| Formula | System | Method | Remark | Result |
|---|---|---|---|---|
| AlH3I(ads) + TiI3(ads) → TiHI3(ads) + AlH2I(ads) on Al-terminated γ-TiAl(110) | - | harmonic transition-state theory on r2SCAN+rVV10//rev-vdW-DF2 | the same calculation in rev-vdW-DF2 missed its lab check on barriers; a bond is so stretched that an adsorbate may be little more than its pieces; the saddle is only one stage's, and another may be higher; DFT didn't follow the whole path; the slab's lower magnetic state isn't used | log₁₀(k1/s⁻¹), forward step, per site with θ = 1 for each adsorbed reactant, T = 200 °C 10.9; log₁₀(k1/s⁻¹), forward step, per site with θ = 1 for each adsorbed reactant, T = 300 °C 11.3; log₁₀(k1/s⁻¹), forward step, per site with θ = 1 for each adsorbed reactant, T = 400 °C 11.5; log10 kb (s⁻¹ per site, unit coverages) at 300 °C 9.9 |
| the reaction CHNH* → HCN* + H* on Co/Si-terminated CoSi2(110) | - | harmonic transition-state theory on rev-vdW-DF2 | this method missed its lab check on barriers | log10 of the forward rate constant in s⁻¹ at 200 °C 1.3; log10 of the forward rate constant in s⁻¹ at 300 °C 3.4; log10 of the forward rate constant in s⁻¹ at 400 °C 4.9; log10 kb (s⁻¹ per site, unit coverages) at 300 °C 7.2 |
| iodine transfer from adsorbed SiBrI to the Si-terminated (10-11) surface of hexagonal MoSi2 to form adsorbed SiBr | - | harmonic transition-state theory on r2SCAN+rVV10//rev-vdW-DF2 | the same calculation in rev-vdW-DF2 missed its lab check on barriers; the surface itself rearranges; the saddle has no imaginary mode on a rigid slab; the barrier may be too low, as DFT didn't follow the whole path | log10 of the forward rate constant in s⁻¹ at 200 °C 9.7; log10 of the forward rate constant in s⁻¹ at 300 °C 10.3; log10 of the forward rate constant in s⁻¹ at 400 °C 10.6; log10 kb (s⁻¹ per site, unit coverages) at 300 °C 4.2 |
| the reaction CH3CHO* → CH3CO* + H* on W(110) | - | harmonic transition-state theory on RPBE//rev-vdW-DF2 | - | log10 of the forward rate constant in s⁻¹ at 200 °C 11.6; log10 of the forward rate constant in s⁻¹ at 300 °C 11.9; log10 of the forward rate constant in s⁻¹ at 400 °C 12.2; log10 kb (s⁻¹ per site, unit coverages) at 300 °C 5.1; log₁₀ of the surface reaction probability per collision from the gas phase at 300 °C 0.0 |
| the reaction SiH2F2* → SiH2F* + F* on Si-terminated IrSi(011) (axes b < a < c) | - | harmonic transition-state theory on RPBE//rev-vdW-DF2 | the path may rise further; only an estimate, as no saddle converged; the reactant is unbound in this method, so this means little | log10 of the forward rate constant in s⁻¹ at 200 °C 3.4; log10 of the forward rate constant in s⁻¹ at 300 °C 4.8; log10 of the forward rate constant in s⁻¹ at 400 °C 5.8 |
| surface reaction CH2CHC(O)CCHC(ads) + O(ads) → CHCHC(O)CCHC(ads) + OH(ads) on Mo(110) | - | harmonic transition-state theory on r2SCAN+rVV10//rev-vdW-DF2 | the same calculation in rev-vdW-DF2 missed its lab check on barriers | log₁₀(k1/s⁻¹), forward step, per site with θ = 1 for each adsorbed reactant, T = 200 °C -0.4; log₁₀(k1/s⁻¹), forward step, per site with θ = 1 for each adsorbed reactant, T = 300 °C 1.9; log₁₀(k1/s⁻¹), forward step, per site with θ = 1 for each adsorbed reactant, T = 400 °C 3.6; log10 kb (s⁻¹ per site, unit coverages) at 300 °C 6.6 |
| c-[C(CH(CH3)2)CHCHC(CH3)(O)CHCH]* + O* → c-[C(CH(CH3)2)CHCC(CH3)(O)CHCH]* + OH* on Ru(10-15) | - | harmonic transition-state theory on rev-vdW-DF2 | this method missed its lab check on barriers; a much lower path may exist | log₁₀(k1/s⁻¹), forward step, per site with θ = 1 for each adsorbed reactant, T = 200 °C -4.4; log₁₀(k1/s⁻¹), forward step, per site with θ = 1 for each adsorbed reactant, T = 300 °C -1.4; log₁₀(k1/s⁻¹), forward step, per site with θ = 1 for each adsorbed reactant, T = 400 °C 0.7; log10 kb (s⁻¹ per site, unit coverages) at 300 °C 0.8 |
| CH3CCH2* → CH2CCH2* + H* on the Al-terminated RuAl(100) surface | - | harmonic transition-state theory on optB88-vdW//rev-vdW-DF2 | the same calculation in rev-vdW-DF2 missed its lab check on barriers | log10 of the forward rate constant in s⁻¹ at 200 °C 0.5; log10 of the forward rate constant in s⁻¹ at 300 °C 2.5; log10 of the forward rate constant in s⁻¹ at 400 °C 3.9; log10 kb (s⁻¹ per site, unit coverages) at 300 °C 3.1 |
| the reaction Ta(CH3)3Cl2* + H* → Ta(CH3)2Cl2* + CH4* on Si-terminated TaSi2(10-12) | - | harmonic transition-state theory on RPBE//rev-vdW-DF2 | - | log₁₀(k1/s⁻¹), forward step, per site with θ = 1 for each adsorbed reactant, T = 200 °C 6.5; log₁₀(k1/s⁻¹), forward step, per site with θ = 1 for each adsorbed reactant, T = 300 °C 7.8; log₁₀(k1/s⁻¹), forward step, per site with θ = 1 for each adsorbed reactant, T = 400 °C 8.7 |
| SiI_ads → I_ads + Si_ads on the (111) surface of copper | - | harmonic transition-state theory on r2SCAN+rVV10//rev-vdW-DF2 | the same calculation in rev-vdW-DF2 missed its lab check on barriers; the saddle is mainly another motion than the bond's breaking | log10 of the forward rate constant in s⁻¹ at 200 °C 10.1; log10 of the forward rate constant in s⁻¹ at 300 °C 10.5; log10 of the forward rate constant in s⁻¹ at 400 °C 10.8; log10 kb (s⁻¹ per site, unit coverages) at 300 °C 6.5 |
| BBB* → B2* + B* on the Si-terminated NiSi2(111) surface | - | harmonic transition-state theory on RPBE//rev-vdW-DF2 | the surface itself rearranges | log10 of the forward rate constant in s⁻¹ at 200 °C 3.1; log10 of the forward rate constant in s⁻¹ at 300 °C 4.9; log10 of the forward rate constant in s⁻¹ at 400 °C 6.2 |
| dissociation of adsorbed Ta(CH3O)N into adsorbed Ta(CH3O) and adsorbed N on the N-terminated (10-11) surface of ε-TaN | - | harmonic transition-state theory on rev-vdW-DF2 | this method missed its lab check on barriers; the saddle has no imaginary mode on a rigid slab | log10 of the forward rate constant in s⁻¹ at 200 °C -1.1; log10 of the forward rate constant in s⁻¹ at 300 °C 1.4; log10 of the forward rate constant in s⁻¹ at 400 °C 3.1; log10 kb (s⁻¹ per site, unit coverages) at 300 °C 9.1 |
| reaction C2H2* → 2 CH* on Ir(111) precovered with 7.8 CH per nm² | simulation cell of 1.03 nm² in the surface plane | harmonic transition-state theory on optB88-vdW//rev-vdW-DF2 | the same calculation in rev-vdW-DF2 missed its lab check on clean surfaces' barriers; the barrier may be too high, as the path starts above the reactants' lowest state | log10 of the forward rate constant in s⁻¹ at 200 °C -0.1; log10 of the forward rate constant in s⁻¹ at 300 °C 2.1; log10 of the forward rate constant in s⁻¹ at 400 °C 3.8; log10 kb (s⁻¹ per site, unit coverages) at 300 °C 1.6 |
| reaction acac* → CH3C(O)CC(CH3)O* + H* on Ru/Si-terminated CsCl-type RuSi(110) | acac: acetylacetonate | harmonic transition-state theory on RPBE//rev-vdW-DF2 | - | log10 of the forward rate constant in s⁻¹ at 200 °C 10.2; log10 of the forward rate constant in s⁻¹ at 300 °C 10.8; log10 of the forward rate constant in s⁻¹ at 400 °C 11.2; log10 kb (s⁻¹ per site, unit coverages) at 300 °C 7.0 |
| the reaction SiBr2CH3* → CH3* + SiBr2* on Si/Ti-terminated C54-TiSi2(131) (axes a < b < c) | - | harmonic transition-state theory on rev-vdW-DF2 | this method missed its lab check on barriers; only an estimate, as no saddle converged; a reactant or product has no intact minimum | log10 of the forward rate constant in s⁻¹ at 200 °C -2.0; log10 of the forward rate constant in s⁻¹ at 300 °C 0.7; log10 of the forward rate constant in s⁻¹ at 400 °C 2.6 |
| Langmuir–Hinshelwood reaction between NH3* and I* giving NH2* and HI* on Si-terminated TiSi(210) (axis convention b < c < a) | - | harmonic transition-state theory on rev-vdW-DF2 | this method missed its lab check on barriers; a lower minimum lies just before the saddle | log₁₀(k1/s⁻¹), forward step, per site with θ = 1 for each adsorbed reactant, T = 200 °C -3.6; log₁₀(k1/s⁻¹), forward step, per site with θ = 1 for each adsorbed reactant, T = 300 °C -0.7; log₁₀(k1/s⁻¹), forward step, per site with θ = 1 for each adsorbed reactant, T = 400 °C 1.3 |
| surface reaction CH2CHCHCH2O(ads) + O(ads) → CH2CHCHCHO(ads) + OH(ads) on Rh(211) | - | harmonic transition-state theory on optB88-vdW//rev-vdW-DF2 | the same calculation in rev-vdW-DF2 missed its lab check on barriers | log₁₀(k1/s⁻¹), forward step, per site with θ = 1 for each adsorbed reactant, T = 200 °C 0.6; log₁₀(k1/s⁻¹), forward step, per site with θ = 1 for each adsorbed reactant, T = 300 °C 2.7; log₁₀(k1/s⁻¹), forward step, per site with θ = 1 for each adsorbed reactant, T = 400 °C 4.2; log10 kb (s⁻¹ per site, unit coverages) at 300 °C -5.5 |
| elementary step Al(Me-amd)(C2H5)* → Al(C2H5)* + Me-amd* on the Al/Ir-terminated IrAl (110) facet | Me-amd: N,N'-dimethylacetamidinate | harmonic transition-state theory on RPBE//rev-vdW-DF2 | the saddle has no imaginary mode on a rigid slab | log10 of the forward rate constant in s⁻¹ at 200 °C 11.9; log10 of the forward rate constant in s⁻¹ at 300 °C 12.1; log10 of the forward rate constant in s⁻¹ at 400 °C 12.3; log10 kb (s⁻¹ per site, unit coverages) at 300 °C 8.1 |
| SiHOH* → SiOH* + H* on the Si-terminated Mo5Si3(110) surface | - | harmonic transition-state theory on optB88-vdW//rev-vdW-DF2 | the same calculation in rev-vdW-DF2 missed its lab check on barriers; the barrier may be too low, as DFT didn't follow the whole path | log10 of the forward rate constant in s⁻¹ at 200 °C 7.0; log10 of the forward rate constant in s⁻¹ at 300 °C 8.0; log10 of the forward rate constant in s⁻¹ at 400 °C 8.7; log10 kb (s⁻¹ per site, unit coverages) at 300 °C 5.8 |
| the reaction CO2* → CO* + O* on Al/Ni-terminated NiAl(110) precovered with 4.3 CO per nm² | 0.94 nm² cell | harmonic transition-state theory on rev-vdW-DF2 | this method missed its lab check on clean surfaces' barriers; the saddle is mainly another motion than the bond's breaking | log10 of the forward rate constant in s⁻¹ at 200 °C 7.8; log10 of the forward rate constant in s⁻¹ at 300 °C 8.7; log10 of the forward rate constant in s⁻¹ at 400 °C 9.3; log10 kb (s⁻¹ per site, unit coverages) at 300 °C -0.2 |
| the reaction SiH4* + Cl* → SiH3* + HCl* on Sc/Si-terminated ScSi(010) (axes c < a < b) | - | harmonic transition-state theory on optB88-vdW//rev-vdW-DF2 | the same calculation in rev-vdW-DF2 missed its lab check on barriers; the program warned about an electronic state; freeing the products takes more than this barrier; probably too high; no saddle, and the path may rise further; a reactant or product has no intact minimum | log₁₀(k1/s⁻¹), forward step, per site with θ = 1 for each adsorbed reactant, T = 200 °C -13.0; log₁₀(k1/s⁻¹), forward step, per site with θ = 1 for each adsorbed reactant, T = 300 °C -8.2; log₁₀(k1/s⁻¹), forward step, per site with θ = 1 for each adsorbed reactant, T = 400 °C -4.8 |
| surface reaction SiH3N(C(CH3)(NCH3))(CH3)(ads) → Me-amd(ads) + SiH3(ads) on NiSi(111) (Ni/Si termination) | Me-amd: N,N'-dimethylacetamidinate | harmonic transition-state theory on rev-vdW-DF2 | this method missed its lab check on barriers; it probably has a faster way to split | log10 of the forward rate constant in s⁻¹ at 200 °C 6.1; log10 of the forward rate constant in s⁻¹ at 300 °C 7.3; log10 of the forward rate constant in s⁻¹ at 400 °C 8.2; log10 kb (s⁻¹ per site, unit coverages) at 300 °C 1.6; log₁₀ of the surface reaction probability per collision from the gas phase at 300 °C 0.0 |
| reaction Ti(N(CH3)2)2Cp(NH)* + H* → Ti(N(CH3)2)Cp(NH)* + HN(CH3)2* on N/Ti-terminated TiN(100) | - | harmonic transition-state theory on rev-vdW-DF2 | this method missed its lab check on barriers | log₁₀(k1/s⁻¹), forward step, per site with θ = 1 for each adsorbed reactant, T = 200 °C 0.8; log₁₀(k1/s⁻¹), forward step, per site with θ = 1 for each adsorbed reactant, T = 300 °C 2.8; log₁₀(k1/s⁻¹), forward step, per site with θ = 1 for each adsorbed reactant, T = 400 °C 4.2; log10 kb (s⁻¹ per site, unit coverages) at 300 °C -7.7 |
| SiF3N(CH3)2* → SiF2N(CH3)2* + F* on the Si-terminated Mo3Si(110) surface | - | harmonic transition-state theory on RPBE//rev-vdW-DF2 | the barrier may be too low, as DFT didn't follow the whole path; DFT didn't follow the whole path; the reactant is unbound in this method, so this means little | log10 of the forward rate constant in s⁻¹ at 200 °C 2.7; log10 of the forward rate constant in s⁻¹ at 300 °C 4.1; log10 of the forward rate constant in s⁻¹ at 400 °C 5.0 |